wz-Al<sub>0.75</sub>Sc<sub>0.25</sub>N with a cation-site Ga concentration of 8.33%, film orientation (0001), biaxial strain -1%, one Al<sub>32</sub>Sc<sub>12</sub>Ga<sub>4</sub>N<sub>48</sub> SQS, switching path: uniform, via layered hexagonal
functional: LDA
remark: not checked against measurements
transition-state energy for polarization switching, relative to the initial polar state: 342.1 meV per formula unit
energy of the polarization-reversed state with respect to the starting state, for a fixed dopant arrangement: 4.8 meV per formula unit

diamond-cubic Ge (space group Fd-3m), interstitial C, in its lowest form at each charge
functional: HSE
remark: the spin is unsure
ε(+1/0) − E<sub>VBM</sub> at ΔV/V = -1.5% (hydrostatic): 0.277 eV
ε(+1/0) − E<sub>VBM</sub> at ΔV/V = +1.5% (hydrostatic): 0.299 eV
(+1/0) transition level above the valence band maximum under -2% biaxial (001) in-plane strain, for the lowest-energy orientation: 0.129 eV
(+1/0) transition level above the valence band maximum under +2% biaxial (001) in-plane strain, for the lowest-energy orientation: 0.043 eV
thermodynamic transition level (+1/0) relative to the valence band maximum, uniaxial stress along [110] giving -1% strain, energetically preferred orientation: 0.214 eV
thermodynamic transition level (+1/0) relative to the valence band maximum, uniaxial stress along [110] giving +1% strain, energetically preferred orientation: 0.236 eV